DFT results

* K2MnSe2 (Ibam): GGA-PBEsol (remark: not the ground state) maximum local spin moment 4.219 μ_B
* ZrP2O7 (Pnnm), substitutional As impurity at the P site, sublattice concentration 1/8: r2SCAN+rVV10 substitution energy 3.90 eV
* BaTiAs2O8 (P-3), neutral As-site vacancy, simulation box of 36 atoms: OFR2 total magnetization of the cell 1 μ_B, maximum local spin moment 0.349 μ_B
* HfSnGeSiO8 (Imm2): SevenNet-l3i5 (machine-learned potential) E_form -2.24 eV atom⁻¹
* Mn2Fe5Co (I4mm), (100) surface, 9.8 Å film: MEAM (force field) surface formation energy 2.07 J m-2
* (110)-oriented VCo8 surface (I4/mmm), d_slab = 5.2 Å: PBEsol+DMFT largest paramagnetic-state d-shell local moment at long times 1.051 μ_B, maximum equal-time d-shell moment 1.865 μ_B, m*/m_band 2.734
* (110)-oriented Mn2Ag2AsS6 surface (C2/m), d_slab = 5.1 Å: LDA (remark: not the ground state) density of states N(E) averaged over approximately E_F ± 0.2 eV 0.476 states/eV per atom, degree of spin polarisation around E_F 96.71 %, maximum local spin moment 3.733 μ_B
* TiMnO4 (P2_1/c), neutral O-site vacancy (next to 2 Mn and 1 Ti), simulation box of 36 atoms: r²SCAN average outward displacement of the defect's nearest neighbors 0.118 Å, maximum atomic displacement in the host lattice 0.297 Å